First-principles data

Q: What does MS-PBEl give for the Ag2AuSn (100) surface (I-4m2) (8.6 Å film) (remark: doubtful: it includes the strain energy of another functional's geometry)?
A: The surface energy is 0.71 J/m².

Q: What does DFT (PBEsol) give for Sc5As3Se3 (Pmm2)?
A: The formation energy is -1.05 eV per atom.